{"compound": "tetragonal SnCaAs", "space_group": "P4/nmm", "method": "r2SCAN+rVV10", "mean Bader charge (Ca) [e]": 1.44, "mean Bader charge (Sn) [e]": 0.05, "mean Bader charge (As) [e]": -1.50}
{"compound": "La3Mg7Zn4", "space_group": "C2/m", "method": "r2SCAN", "mean Bader charge (La) [e]": 1.16, "mean Bader charge (Mg) [e]": 0.97, "mean Bader charge (Zn) [e]": -2.57}
{"compound": "Na3Ca2YbBiSb2", "space_group": "Amm2", "method": "r2SCAN+rVV10", "mean Bader charge (Na) [e]": 0.77, "mean Bader charge (Ca) [e]": 1.40, "mean Bader charge (Yb) [e]": 1.31, "mean Bader charge (Bi) [e]": -2.13, "mean Bader charge (Sb) [e]": -2.14}
{"compound": "tetragonal NpRb₂I₂Br₄", "space_group": "I4/mmm", "method": "r2SCAN+U", "mean Bader charge (Rb) [e]": 0.89, "mean Bader charge (Np) [e]": 2.08, "mean Bader charge (I) [e]": -0.62, "mean Bader charge (Br) [e]": -0.65}
{"compound": "triclinic FrSb₂S₄", "space_group": "P-1", "method": "r2SCAN+rVV10", "mean Bader charge (Fr) [e]": 0.83, "mean Bader charge (Sb) [e]": 1.21, "mean Bader charge (S) [e]": -0.81}
{"compound": "rhombohedral Ga₂EuAs₂O₇", "space_group": "R32", "method": "r2SCAN", "mean Bader charge (Eu) [e]": 1.70, "mean Bader charge (Ga) [e]": 1.95, "mean Bader charge (As) [e]": 1.76, "mean Bader charge (O) [e]": -1.30}
{"compound": "triclinic C₄H₅N₃BrCl", "space_group": "P-1", "method": "r2SCAN+rVV10", "mean Bader charge (C) [e]": 0.73, "mean Bader charge (H) [e]": 0.36, "mean Bader charge (N) [e]": -1.32, "mean Bader charge (Br) [e]": -0.01, "mean Bader charge (Cl) [e]": -0.76}
{"compound": "monoclinic Cd₂Ra₂P₃", "space_group": "C2/m", "method": "r2SCAN+rVV10", "mean Bader charge (Ra) [e]": 1.37, "mean Bader charge (Cd) [e]": 0.48, "mean Bader charge (P) [e]": -1.24}